Calculated properties

crystal	symmetry	theory	result	experiment
lithium metaantimonate (LiSbO₃)	#52	r²SCAN	theoretical density 5.42 g/cm3; formation energy with respect to competing phases -51 meV per atom; atomisation energy per atom 4.38 eV atom⁻¹	-
Cu₃YS₃	#148	r²SCAN	theoretical density 5.10 g/cm3; formation energy with respect to competing phases -3 meV per atom; atomisation energy per atom 4.54 eV atom⁻¹	Cu3YS3 (trigonal, P-3): density 4.7 g/cm³ (pycnometric)
V₂TiO₇	#14	r²SCAN+U	theoretical density 2.84 g/cm3; formation energy with respect to competing phases 28 meV per atom	-
TaAcO₄	#61	r²SCAN	theoretical density 9.01 g/cm3; atomisation energy per atom 7.19 eV atom⁻¹	-
ZrTiN	Pmmn	r²SCAN	theoretical density 5.86 g/cm3; formation energy with respect to competing phases 73 meV per atom; atomisation energy per atom 6.40 eV atom⁻¹; N(E_F) 0.61 per eV per atom	-
delafossite RhAgO₂	#166	GGA-PBEsol	theoretical density 8.06 g/cm3; formation energy with respect to competing phases 94 meV per atom	-
antimony(III) oxide fluoride (SbOF)	#14	r²SCAN+D4	theoretical density 5.38 g/cm3; formation energy with respect to competing phases -7 meV per atom	-
TlPb2InSe4	C2/m	r²SCAN	theoretical density 7.53 g/cm3; formation energy with respect to competing phases 37 meV per atom; atomisation energy per atom 3.17 eV atom⁻¹	-